formula, space group, theory, "μ_eff (free f ion, 300 K) [μ_B]"
GdNiSi3, "Cmmm, #65", the free ion's multiplets, 7.9